According to transition-state theory on r2SCAN+rVV10, the reaction Hf(NMe2)4 → Hf(NMe2)3* + NMe2* (Hf(NMe2)4 = tetrakis(dimethylamido)hafnium) at a full inhibitor layer of HCOOH (bound by HCOOH → CHO2* + ½ H2; 7.6 per nm²), less one molecule per cell, on clean Ru(0001) (A = 1.57 nm², P = 10 Pa) (remark: not checked against measurements; the inhibitors move aside, over an unknown barrier; the product can fall back, so it assumes a further step that takes 1 s; with estimated vibrations) has a log10 of the net turnover frequency in s⁻¹ at 150 °C, neglecting competing reactions of -7.8, a log10 of the net turnover frequency in s⁻¹ at 250 °C, neglecting competing reactions of -10.1 and a log10 of the net turnover frequency in s⁻¹ at 350 °C, neglecting competing reactions of -11.6. According to HSE06 on r2SCAN geometries, InP:Mg (F-43m, N_Mg = 7.3×10²⁰ cm⁻³, 3.7% of In sites) (non-SOC calculation, ordered array of charge-neutral dopants, undoped r2SCAN+rVV10 cell parameters) (remark: not checked against measurements) has a hole Fermi energy E_v − E_F of the undoped host at equal hole density in the rigid-band approximation of 0.204 eV and a Fermi-level DOS of the undoped crystal in the rigid-band approximation (RBA) at the same hole density p of 5.5e+21 per eV per cm³. At the RPBE//rev-vdW-DF2 level, the elementary step CHNH* + * → CNH* + H* on Cu(111) (remark: not checked against measurements) shows a ΔE_r (each adsorbed species calculated separately) of 0.02 eV. At the PBE0-D3(BJ)//ωB97X-D3(BJ) level, the gas-phase dissociation InMe3(OH2) → InMe3 + H2O (remark: not checked against measurements) shows a D_0 of 0.36 eV. According to HSE06-D3(BJ)//r2SCAN+rVV10, (dimethylamino)dimethyl(octyl)silane adsorbed on amorphous SiO2 with 4.1 OH per nm² (2.90 nm² cell) (remark: not checked against measurements; crowded by its periodic images; one patch of a glass that a learned potential made; the slab has a lower form) has a molecular E_ads, negative for exothermic adsorption of -1.47 eV. At the HSE06 on r2SCAN+rVV10 geometries level, the P21/c monoclinic phase of HfO2 with Mg dopants at 3.12% of cation sites and charge-neutralizing O vacancies at 1.56% of sites (epitaxial constraint: polar phase (001), biaxial strain +3%, orientation of lowest energy for this phase, 1 SQS, Hf31MgO63) (remark: not checked against measurements) shows a calculated E_gap (counting any defect levels) of 5.64 eV. At the DFT (PBEsol) level, the P21/c monoclinic phase of ZrO2 with La dopants at 12.5% of cation sites and charge-neutralizing O vacancies at 3.12% of sites (fully relaxed, single Zr28La4O62 SQS) (remark: not checked against measurements; the polar phase is strongly distorted) shows an energy difference from the polar Pca2_1 phase, E − E(Pca2_1) of -6.7 meV per formula unit. According to optB86b-vdW on r2SCAN geometries, W diffusion via vacancies in tetragonal Nb4N3 (space group I4/mmm, no. 139) (occupying the Nb lattice site, associated with a missing Nb atom) (remark: not checked against measurements; activation energies built on it missed their lab check) has a migration barrier within the (001) plane of 3.64 eV, an upper limit on the migration energy for diffusion in all three dimensions of 4.63 eV and a highest transition-state energy among the impurity hops, referenced to the ground-state impurity–vacancy complex of 3.64 eV. According to PBE0-D3(BJ)//ωB97X-D3(BJ), the gas-phase dissociative electron attachment e⁻ + NbCl4(NCO) → NbCl4 + NCO⁻ (remark: not checked against measurements) has a thermodynamic threshold energy at 0 K of -0.24 eV. According to LAK on r2SCAN geometries, an O atom (bonded to 1 In, 1 Ga and 2 Zn at 1.83 to 2.22 Å) in a-In–Ga–Zn–O with cation ratio In:Ga:Zn = 1:1:2 (quenched structure 5, no defects) (remark: such values missed their lab check; a learned potential made the glass) has a ¹⁷O quadrupolar coupling constant C_Q of -2.80 MHz. According to r2SCAN + dilute-defect thermodynamics, a Re interstitial in orthorhombic Al6Re (space group Cmcm, no. 63) (remark: not checked against measurements; a host atom left its site as it relaxed; may depend on the cell's size) has a low-temperature effective formation energy at exact stoichiometry of 2.70 eV. According to r2SCAN-D4/SMD//B3LYP-D4 with 12 explicit outer waters, the aqueous-phase ligand exchange [Co(H2O)6]²⁺ + C2F3O2⁻ → [Co(C2F3O2)(H2O)5]⁺ + H2O (ligand, in any protonation state: trifluoroacetate) (remark: the same calculation in ωB97M-V/SMD missed its lab check; the method's mean absolute error on like measurements is 1.9 log units) has a decadic logarithm of the complexation constant at 25 °C of 1.8.